First-principles data

crystal & system & functional & remark & reverse activation barrier from the separately adsorbed products [eV] & energy of the transition state relative to the gas-phase reactant [eV] \\
\hline
SiH2I2(ad) → SiH2I(ad) + I(ad) on RuSi(110) (CsCl prototype, Ru/Si-terminated) with CO precoverage 6.2 nm⁻² & supercell area of 0.97 nm² & RPBE//rev-vdW-DF2 & the saddle has no imaginary mode on a rigid slab & 2.21 & 2.00 \\
the reaction Si2H6* → 2 SiH3* on Co/Si-terminated CoSi(100) precovered with 3.2 Me-amd per nm² & 1.56 nm² cell, Me-amd: N,N'-dimethylacetamidinate & rev-vdW-DF2 & this method missed its lab check on clean surfaces' barriers; the layer has a lower arrangement that the search missed; the saddle has no imaginary mode on a rigid slab & 1.02 & -0.66 \\